First-principles data

WTa3Hf2C6 (Cm), +2% (001) biaxial strain, out-of-plane dimension fixed | SevenNet-0 (machine-learned potential) | strain energy: 18.05 meV per atom | ⟨σ∥⟩ (tension positive): 12.03 GPa
Ru3IrO8 (Cmmm), -1% biaxial strain in the (010) plane | MACE-MPA-0 (machine-learned potential) | strain energy: 3.382 meV per atom | ⟨σ∥⟩ (tension positive): -4.967 GPa